DFT results

crystal & space group & system & theory & remark & magnetic moment per atom [μB/atom] \\
\hline
double perovskite Ba$_{2}$LuRuO$_{6}$ & - & initial space group R-3 & SOGGA & not the ground state & 0.3 \\
Co-Ni-Ga compound CoNi$_{2}$Ga & P4/mmm & -3% equibiaxial strain in (001), other strain components zero & r2SCAN & - & 0.5 \\
La6GdSe8 & Fm-3m, #225 & - & r2SCAN & - & 0.5 \\
VCrMnGe & F-43m & - & PBEsol & doubtful & 0.5 \\
NaTi$_{2}$Cl$_{6}$ (sodium titanium chloride) & P-31m & - & SCAN & - & 0.3 \\
V2FeCu5 & P-4m2 & - & PBEsol & - & 0.1 \\
Cr-Fe-Co compound Cr$_{3}$Fe$_{2}$Co$_{2}$ & Cm & - & r2SCAN & - & 1.2 \\
Ta-Nb-Fe compound Ta$_{3}$Nb$_{2}$Fe & Cmmm & spins antiparallel between neighbouring (010) planes & r2SCAN & - & 0.0 \\
HfZrVS$_{6}$ (hafnium zirconium vanadium sulfide) & P312 & - & r2SCAN+D3(BJ) & - & 0.1 \\
Co$_{3}$SiGe$_{2}$ & P-3m1 & - & r2SCAN & - & 0.5 \\
CoPtNi2 & I-4m2 & - & WC & - & 0.9 \\
Cu$_{2}$GaMnSe$_{4}$ (copper gallium manganese selenide) & I-42m & - & LDA & - & 0.5 \\
WMn$_{2}$AlB$_{4}$ (tungsten manganese aluminum boride) & Pmmm & - & rSCAN & - & 0.5 \\
Rh-Cu-Ag compound Rh$_{3}$Cu$_{2}$Ag$_{2}$ & I4mm & - & r2SCAN & - & 0.1 \\
beta-O & R-3m & - & HSE06+D3 & - & 1.0 \\
Co-Ir compound Co$_{7}$Ir & P-6m2 & - & BEEF-vdW & - & 1.5 \\
CoNiMn2 & P-6m2 & on the lattice of CoNiPt2 & r2SCAN & doubtful: two programs disagree under PBEsol & 2.5 \\
BaMn$_{3}$O$_{4}$ (barium manganese oxide) & Cmmm & - & HSE06 & - & 1.4 \\
VPt$_{3}$Se$_{4}$Te$_{4}$ & P3m1 & moments aligned ferromagnetically & HSE06+D3(BJ) & - & 0.1 \\
double perovskite La$_{2}$CoPtO$_{6}$ & - & moments aligned ferromagnetically & PBEsol & - & 0.3 \\
La-Mn-Ir compound La$_{2}$MnIr$_{2}$ & C2/m & - & r2SCAN & - & 0.0 \\
Cr2OSBr2 & Pmmn & at 1.5 GPa & PBE0 & - & 1.0 \\
Ta2VSnSe8 & P3m1 & - & r2SCAN+rVV10 & - & 0.1 \\
Fe-Co-Ga compound Fe$_{2}$Co$_{3}$Ga & C2/m & - & BLYP & - & 1.5 \\